First-principles data

S on the P site (site 1 of 2) in rhombohedral Ga2PSb (R3m, rhombohedral) (doped with 12.5% sulfur) was studied in vdW-DF, where its calculated HOMO-LUMO gap equals 0.000 eV.

Within PBEsol, InGa4As5 (I-4) is found to have a bulk modulus K of 68 GPa.